{"compound": "Mg2SiO4", "space_group": "P-3m1", "system": "-0.8% biaxial strain parallel to (0001)", "method": "MS2", "orientationally averaged effective hole mass (harmonic average) [m0]": 3.344, "energy relative to the unstrained structure [meV/atom]": 1.219, "avg. in-plane stress (+ = tension) [GPa]": -2.039}
{"compound": "InScYN3", "space_group": "Imm2", "method": "MS2", "remark": "doubtful", "orientationally averaged effective hole mass (harmonic average) [m0]": 0.625}
{"compound": "ScCuMg2S4", "space_group": "I-42m", "method": "r²SCAN", "orientationally averaged effective hole mass (harmonic average) [m0]": 2.045, "isotropic shear modulus μ (Hill approximation) [GPa]": 18.80, "VRH Young's modulus [GPa]": 51.52, "C11 [GPa]": 79.43, "C12 [GPa]": 57.62}
{"compound": "ZrGeO4", "space_group": "P4/nbm", "system": "+2% biaxial strain parallel to (001)", "method": "rev-vdW-DF2", "remark": "doubtful", "orientationally averaged effective hole mass (harmonic average) [m0]": 1.044}
{"compound": "Zn3Mg3Se2Te4", "space_group": "P3m1", "method": "DFT-LDA", "orientationally averaged effective hole mass (harmonic average) [m0]": 0.305}
{"compound": "Mg2PbS3", "space_group": "P3m1", "method": "GGA-PBEsol", "orientationally averaged effective hole mass (harmonic average) [m0]": 1.087}
{"compound": "C2H6Zn", "space_group": "P21/c", "system": "pressurized to 8 GPa", "method": "rVV10", "orientationally averaged effective hole mass (harmonic average) [m0]": 1.389}
{"compound": "TlNa2PO4", "space_group": "I-42m", "method": "HSE", "remark": "doubtful", "orientationally averaged effective hole mass (harmonic average) [m0]": 0.829}
{"compound": "Nb2SbO7F", "space_group": "Cmmm", "system": "under biaxial strain of +3% in the (001) plane, other dimensions fixed", "method": "HSE", "remark": "doubtful", "orientationally averaged effective hole mass (harmonic average) [m0]": 2.277}
{"compound": "Sn2Al3Ca3SbO14", "space_group": "P321", "method": "r²SCAN", "remark": "doubtful", "orientationally averaged effective hole mass (harmonic average) [m0]": 2.862}
{"compound": "Li2K2SeTe", "space_group": "P4mm", "method": "GGA-PBEsol", "remark": "doubtful: two programs disagree under PBEsol", "orientationally averaged effective hole mass (harmonic average) [m0]": 0.863}
{"compound": "21R-SiC", "space_group": "R3m", "system": "+6.75% shear strain between [1-100] and [11-20]", "method": "GFN1-xTB (tight binding)", "orientationally averaged effective hole mass (harmonic average) [m0]": 1.001, "experimental value": "unstrained SiC (phase not stated): hole mass 1 m_e (mean value)"}
{"compound": "ZnB2O4", "space_group": "I4/m", "method": "PBEsol+D3(BJ)", "orientationally averaged effective hole mass (harmonic average) [m0]": 2.646}
{"compound": "C10H8N2", "space_group": "P21/c", "method": "r2SCAN+rVV10", "remark": "doubtful", "orientationally averaged effective hole mass (harmonic average) [m0]": 3.795}
{"compound": "tetragonal WO3", "space_group": "P4/nmm", "system": "shear strain of +4.5% between the [100] and [001] directions", "method": "vdW-DF3-opt2", "remark": "doubtful", "orientationally averaged effective hole mass (harmonic average) [m0]": 1.675}
{"compound": "CaRbH3", "space_group": "Pm-3m", "method": "GGA-PBEsol", "orientationally averaged effective hole mass (harmonic average) [m0]": 1.311}